Computed values

| formula | symmetry | case | functional | remark | defect formation enthalpy ΔHf [eV] |
|---|---|---|---|---|---|
| SnPt2O6 | - | neutral Pt vacancy in a sheet, 27-atom cell, from the pure elements | r2SCAN | - | 5.02 |
| monoclinic ordered Ge0.875Si0.125 | No. 6 | neutral antisite Si on the Ge sublattice (SiGe) (site 6 of 7), 32-atom cell, Si-rich | HSE06 | doubtful: it includes the strain energy of another functional's geometry | 0.04 |
| Ca2Cu4GaSi3 | P-4m2 | neutral Ca-on-Cu antisite (site 1 of 3), 30-atom cell, from the pure elements | LDA | doubtful: it includes the strain energy of another functional's geometry | 1.36 |
| trigonal titanium tungsten phosphide TiWP2 | No. 164 | neutral antisite Ti on the W sublattice (TiW), 36-atom cell, from the pure elements | PET-MAD-S 1.6 (machine-learned potential) | - | -1.99 |
| tetragonal intermetallic Mg8LaAg4 | No. 139 | neutral La vacancy (VLa), 52-atom cell, from the pure elements | SCAN | doubtful: it includes the strain energy of another functional's geometry | 2.38 |
| rhombohedral indium gallium aluminum nitride In2GaAl3N6 | No. 146 | neutral In vacancy (VIn) (site 1 of 2), 48-atom cell, from the pure elements | LDA | doubtful: it includes the strain energy of another functional's geometry | 6.59 |
| orthorhombic rubidium cobalt nickel sulfide Rb2Co2NiS4 | No. 69 | neutral Ni vacancy (VNi), 36-atom cell, from the pure elements | LDA | doubtful: it includes the strain energy of another functional's geometry | 2.00 |
| tetragonal cesium gold bromide Cs2AuBr7 | No. 139 | neutral Br vacancy (VBr) (next to 1 Br), 30-atom cell, from the pure elements | r2SCAN | - | 1.27 |
| tetragonal intermetallic TiCoPtAl | No. 119 | neutral antisite Ti on the Al sublattice (TiAl), 32-atom cell, from the pure elements | PBEsol | - | 0.90 |
| orthorhombic Co3NiSiGe | No. 31 | neutral Si vacancy (VSi), 24-atom cell, from the pure elements | r2SCAN | - | 2.54 |
| monoclinic PdNb2S2Se4 | No. 12 | neutral O interstitial (O_i), 27-atom cell, from the pure elements | TM | doubtful: it includes the strain energy of another functional's geometry | -0.46 |
| tetragonal ordered Sn0.125Ge0.25Si0.625 | No. 111 | neutral antisite Ge on the Si sublattice (GeSi) (next to 4 Si), 32-atom cell, from the pure elements | PBEsol | - | 0.01 |